Task: estimate the rev-vdW-DF2 result for *Ru(CH2CHCH2)2 → *Ru(CH2CHCH2)(CH2CHCH) + *H over Ru(0001) (remark: the barrier may be far too high, as the path may not begin at the reactant's lowest pose).
Answer: C-H bond length in the transition state (breaking bond) 1.41 Å, abs(ν_imag) at the TS, rigid slab 692 1/cm, net atomic Bader charges summed over the adsorbate in the transition state -0.34 e and ΔZPE‡ (forward) -0.06 eV